{"compound": "oxygen vacancy in 1:1:1 amorphous In-Ga-Sn oxide (In:Ga:Sn cation ratio)", "method": "DD-PBE0", "remark": "a learned potential made the glass; not checked against measurements; some of its traps are shallow in r2SCAN, and may ionise in a larger cell", "transition energy E(+2/0), standard deviation over sites [eV]": 0.47, "site-to-site variation (standard deviation) of the +2/0 level, after any energetically favorable hop at each charge [eV]": 0.45, "site-to-site standard deviation of the ε(+2/0) charge-transition level, both charge states at the same site [eV]": 0.35}